Computed values

LiNi3Cu3Ga in Amm2, on the lattice of LiNi3Cu3Sn
functional: r2SCAN
mean distance to the nearest neighbour: 2.538 Å
mean distance from the Ga site to its 12 nearest neighbours: 2.598 Å

Li2NbO6Sb in R3, on the lattice of Li2NbBiO6
functional: PBEsol
mean distance to the nearest neighbour: 2.004 Å
mean distance from the Sb site to its 6 nearest neighbours: 2.021 Å

ordered Mg0.4Zn0.6O in Cm, -1.5% biaxial strain in the (001) plane, other dimensions held
functional: r2SCAN
mean distance to the nearest neighbour: 1.946 Å
shortest distance from Mg to its first shell of neighbours: 1.936 Å
longest distance from Mg to its first shell of neighbours: 1.947 Å

siderite (CFeO3) in R-3c, on the lattice of MgCO3
functional: PBEsol
mean distance to the nearest neighbour: 1.455 Å
mean distance from the Fe site to its 6 nearest neighbours: 2.102 Å

Si3Ta5 in P63/mcm, on the lattice of V5Si3
functional: PBEsol
mean distance to the nearest neighbour: 2.437 Å
mean distance from the Ta site to its first shell of neighbours: 2.721 Å

TiTa4NbC6 in Cm, -4.5% uniaxial strain along [010], other dimensions held
functional: PBE
mean distance to the nearest neighbour: 2.170 Å
shortest distance from C to its first shell of neighbours: 2.153 Å
longest distance from C to its first shell of neighbours: 2.266 Å

ordered InSe0.5S0.5, sheet, -1.2% biaxial strain in its plane
functional: r2SCAN
mean distance to the nearest neighbour: 2.578 Å
height between the outermost atoms: 5.282 Å
shortest distance from S to its first shell of neighbours: 2.535 Å
longest distance from S to its first shell of neighbours: 2.535 Å

spinel N4Sn3, +1.8% shear strain between [110] and [001]
functional: PBE
mean distance to the nearest neighbour: 2.145 Å
shortest distance from N to its first shell of neighbours: 2.113 Å
longest distance from N to its first shell of neighbours: 2.207 Å

Al2LaLuO6 in R32, +2.4% biaxial strain in the (0001) plane, other dimensions held
functional: PBEsol
mean distance to the nearest neighbour: 2.005 Å
shortest distance from La to its first shell of neighbours: 2.392 Å
longest distance from La to its first shell of neighbours: 2.392 Å

SnSiS2Se2, sheet, +6% biaxial strain in its plane
functional: r2SCAN
mean distance to the nearest neighbour: 2.496 Å
height between the outermost atoms: 2.771 Å
shortest distance from Sn to its first shell of neighbours: 2.641 Å
longest distance from Sn to its first shell of neighbours: 2.730 Å

O5TaV in Pmm2, on the lattice of TaNbO5
functional: PBEsol
mean distance to the nearest neighbour: 1.843 Å
mean distance from the V site to its 6 nearest neighbours: 1.974 Å

AuInSe2 in I4/mcm, on the lattice of TlInSe2
functional: r2SCAN
mean distance to the nearest neighbour: 2.852 Å
mean distance from the Au site to its 10 nearest neighbours: 3.473 Å